Within DFT (PBEsol), CoLa2O12Sr2Te2 (R-3) (remark: doubtful: the gap is so narrow that the bands may be inverted) is found to have a mean electron effective mass of 6.41 electron masses.
Within HSE06+D3(BJ), an isolated sheet of Hf2S10Sn2Zr (Cm) (2 ML) is found to have a mean electron effective mass of 0.47 electron masses.